According to transition-state theory on optB88-vdW//r²SCAN+rVV10, methoxo(methyl)bis(methylcyclopentadienyl)hafnium adsorbed on a full inhibitor layer of trimethoxy(propyl)silane (bound by Si(nPr)(OMe)3 + H* → SiC5H13O2* + CH4O; 2.8 per nm²), less one molecule per cell, on a-SiO2 with an OH site density of 4.1 sites/nm² (surface cell area 1.45 nm², p = 10 Pa) (remark: not checked against measurements; one patch of a glass that a learned potential made; the slab has a lower form; with estimated vibrations) has a log10(equilibrium coverage) of the molecularly adsorbed species at 250 °C, as a fraction of sites and with reactions neglected of -4.2.